First-principles data

1. α-cristobalite SiO2(101) with 2.4 OSiMe3 and 2.4 OH per nm², C atom (in a molecule with no bond to the surface; bonded to H and 2 N; C-N 1.32 to 1.34 Å) of intact adsorbed 1,2,4-triazole, coverage 0.61 per nm²: PBEsol ΔSCF on r2SCAN+rVV10 geometries (remark: not checked against measurements; one of several forms of this termination) core-level C 1s binding-energy shift (relative to C bonded to H and 2 N in gaseous triazole, 1.32 and 1.34 Å from its heavy neighbours) -1.10 eV
2. hydroxylated monoclinic HfO2(-111), with 2.3 terminal OH and 2.3 bridging OH per nm², Cl atom (bonded to Sn, and to Hf of the surface; Cl-Sn 2.37 Å, Cl-surface Hf 2.92 Å) of intact adsorbed SnCl4, coverage 0.76 per nm²: HSE06 ΔSCF on r2SCAN+rVV10 geometries (remark: its lab check passed, but had no case like this; a bond of the surface opens) Cl 2p3/2 BE (vs. E_vac of the adsorbate-free surface, one-point calibration to experiment) 204.71 eV
3. the reaction AlH(CH3)2* → Al(CH3)2* + H* on Al/Ni-terminated NiAl(110) precovered with 2.4 dmap per nm², 1.64 nm² cell, dmap: 1-dimethylamino-2-propoxide: optB88-vdW//rev-vdW-DF2 (remark: the same calculation in rev-vdW-DF2 missed its lab check on clean surfaces' barriers; the layer has a lower arrangement that the search missed; only an estimate, as no saddle converged; it binds differently on the clean surface; the clean surface's cell may differ in width; the top lies below the separated reactants or products) change in transition-state energy from the clean surface, with both energies relative to the gas -0.18 eV
4. corundum (aluminum oxide), Ag at an interstitial site, most stable geometry for each charge state: HSE06 (remark: the same atoms are lower as another defect; not checked against measurements) change in defect formation energy at -1.5% volumetric strain under hydrostatic deformation, charge state +1, Fermi level at the VBM 455 meV, change in defect formation energy at +1.5% volumetric strain under hydrostatic deformation, charge state +1, Fermi level at the VBM -440 meV, formation enthalpy change of the defect in charge state +1 with -2% equibiaxial strain in the (001) plane, Fermi energy at the valence-band edge 778 meV, formation enthalpy change of the defect in charge state +1 with +2% equibiaxial strain in the (001) plane, Fermi energy at the valence-band edge -542 meV, E_form(ε = -1%) − E_form(ε = 0), uniaxial σ ∥ [100], q = +1, EF = EV, lowest-energy orientation 136 meV, E_form(ε = +1%) − E_form(ε = 0), uniaxial σ ∥ [100], q = +1, EF = EV, lowest-energy orientation -111 meV
5. m-ZrO2(-111) surface, adsorbate-free, reaction SiH2Cl2 → SiH2Cl* + Cl* (dissociative adsorption), cell area 1.33 nm²: HSE06-D3(BJ)//r2SCAN+rVV10 computed thin-slab band gap including surface states before the reaction 5.25 eV, E_HOMO (slab, vs. vacuum, before reaction) -7.57 eV, energy of the slab's lowest unoccupied state relative to the vacuum level before reaction -2.32 eV, computed HOMO–LUMO gap of the thin slab with adsorbed reaction products (including surface states) 4.82 eV
6. reaction Mo(cyclo[C(CH2)CHCHCHCHCH])(PhMe)* → Mo(PhMe)* + cyclo[C(CH2)CHCHCHCHCH]* on Mo(110) precovered with 9.1 O per nm², supercell area of 1.75 nm²: harmonic transition-state theory on r2SCAN+rVV10//rev-vdW-DF2 (remark: the same calculation in rev-vdW-DF2 missed its lab check on clean surfaces' barriers; the saddle has no imaginary mode on a rigid slab; the saddle is mainly another motion than the bond's breaking) 200 °C forward rate constant, log10(k/s⁻¹) 8.2, 300 °C forward rate constant, log10(k/s⁻¹) 9.0, 400 °C forward rate constant, log10(k/s⁻¹) 9.5, log10 of the reverse rate constant in s⁻¹ at 300 °C, per site at unit coverages 2.4
7. 4H-silicon carbide, vacancy–Ge defect pair (V_C–Ge_Si), Si_h–C_k site pair, total magnetization 0 μ_B (q = +2) and 1 μ_B (q = +1): HISS configuration coordinate displacement ΔQ for the +2/+1 transition 1.91 amu^½ Å, maximum displacement of any atom between the q = +2 and q = +1 geometries 0.19 Å